Simulation summary

reaction MoHCp2* → MoH(Cp)* + (Cp)* on Mo(110) / rev-vdW-DF2 (remark: this method missed its lab check; the saddle has no imaginary mode on a rigid slab) / activation energy from the adsorbed reactant 0.30 eV
reaction Ru(dmbd)(CO)2* → Ru(dmbd)(CO)* + CO* on Ru(10-15), dmbd: 2,3-dimethylbutadiene / optB88-vdW//rev-vdW-DF2 (remark: the same calculation in rev-vdW-DF2 missed its lab check; a bond is so stretched that an adsorbate may be little more than its pieces; the barrier may be far too high, as the path may not begin at the reactant's lowest pose; the path may not begin at the reactant's pose) / activation energy from the adsorbed reactant 0.48 eV
CH₃C(CH)CH₃* → CH₃C(C)CH₃* + H* on Ir(111) / r2SCAN+rVV10//rev-vdW-DF2 (remark: the same calculation in rev-vdW-DF2 missed its lab check; the top lies below the separated reactants or products) / activation energy from the adsorbed reactant -0.12 eV
RhF₅* → RhF₄* + F* on Rh(111) / optB88-vdW//rev-vdW-DF2 (remark: the same calculation in rev-vdW-DF2 missed its lab check) / activation energy from the adsorbed reactant 0.42 eV
*SiH₂Br → *SiHBr + *H on C54-TiSi₂(111) (Si-terminated) / RPBE//rev-vdW-DF2 / activation energy from the adsorbed reactant 0.19 eV
SiH₂F₂_ads → SiH₂F_ads + F_ads on silicon-terminated TaSi₂(10-12) / r2SCAN+rVV10//rev-vdW-DF2 (remark: the same calculation in rev-vdW-DF2 missed its lab check) / activation energy from the adsorbed reactant 0.62 eV / TS energy vs. gas-phase reactant -0.33 eV
reaction Mo(N(CH3)2)2(NH2)* → Mo(N(CH3)2)(NH2)* + N(CH3)2* on Mo/N-terminated β-Mo2N(001) / rev-vdW-DF2 (remark: this method missed its lab check) / activation energy from the adsorbed reactant 0.53 eV
elementary step cyclo[CH₂CH₂CH₂CHCH]* → cyclo[CH₂CH₂CHCHCH]* + H* on the Co(0001) surface / r2SCAN+rVV10//rev-vdW-DF2 (remark: the same calculation in rev-vdW-DF2 missed its lab check) / activation energy from the adsorbed reactant 0.56 eV / TS energy vs. gas-phase reactant -0.79 eV
the reaction Ti(CH3)* → Ti* + CH3* on Al-terminated Al3Ti(110) / r2SCAN+rVV10//rev-vdW-DF2 (remark: the same calculation in rev-vdW-DF2 missed its lab check) / activation energy from the adsorbed reactant 0.96 eV